DFT results

free-standing (111) slab of polar orthorhombic (Pca21) HfO$_{2}$ with 5 cation layers, [001] polar axis, 1×2 in-plane cell, 3 OH⁻ per 90 Å² cell bound to the positive side, each balanced by one H⁺ bound to the negative side by r2SCAN+rVV10 (remark: not checked against measurements; includes the effect of the field from its faces' net charge) → excess stress per face along the cell's 7.11 Å edge (positive if tensile) 4.88 N/m, magnitude of the shear excess stress per face along the cell's 7.11 Å edge 0.25 N/m